{"compound": "CrBr2", "space_group": "P42/mnm", "method": "vdW-DF-C09", "total magnetic moment per atom [μ_B/atom]": 1.33}
{"compound": "orthorhombic NiCoFe14", "space_group": "Cmmm, orthorhombic", "system": "+1% (001) biaxial strain", "method": "DFT (PBE)", "total magnetic moment per atom [μ_B/atom]": 2.29}